## Sr2Pd4As3 (100) [I-4m2], 6.4 Å thick layer
SCAN+rVV10 results
vacuum work function: 3.94 eV

## V5Ni (010) [Cmmm], 6.0 Å thick layer
r²SCAN results
vacuum work function: 4.76 eV

## TiSe (110) [Pnma], 9.0 Å thick layer
rev-vdW-DF2 results
vacuum work function: 4.27 eV

## SrZn2GeSi [I4mm], (100) surface, 4.3 Å film
GGA-PBEsol results
vacuum work function: 3.49 eV

## Ba2Sr7 [P-3m1], (10-10) surface, 11.6 Å film
r2SCAN+D3(BJ)+SOC results
vacuum work function: 2.41 eV

## Ta4AuSiC2 [P-6m2], (11-20) surface, 6.3 Å film
r²SCAN results
vacuum work function: 3.94 eV

## Ir3Zn (100) [I4/mmm], 5.7 Å thick layer
GGA-PBEsol results
vacuum work function: 5.39 eV

## Ca4PdAu2Ag (11-20) [R-3m], 10.1 Å thick layer
HSE results
vacuum work function: 2.77 eV

## La2AgSi, (010) film, about 9 Å thick (on the ordered crystal's own axes), with Au for the outermost Ag
AM05 results
vacuum work function: 2.40 eV

## LaBi3, (100) film, about 9 Å thick ({110} on the underlying tetragonal axes), with Pb for the outermost Bi
LDA results
vacuum work function: 3.79 eV

## CoTeS, Se_{S} in a sheet, 1 of 12 replaced
GGA-PBEsol results
remark: doubtful
vacuum work function: 4.31 eV

## Ca3Au2AgIn3 (10-10) [P-62m], 13.7 Å thick layer
GGA-PBEsol results
vacuum work function: 3.21 eV

## Mg4La2PtAg (110) [Amm2], 9.7 Å thick layer
vdW-DF2 results
vacuum work function: 3.00 eV

## VPt3Zn2, (110) film, about 8 Å thick ({110} on the underlying tetragonal axes), with Pd for the outermost Pt
r²SCAN results
vacuum work function: 4.55 eV

## SrMnNiAs2 (100) [I-4m2], 8.0 Å thick layer
GGA-PBEsol results
vacuum work function: 3.89 eV

## Ir3Al4 (0001) [R-3m], 13.5 Å thick layer
r2SCAN+rVV10+SOC results
vacuum work function: 4.61 eV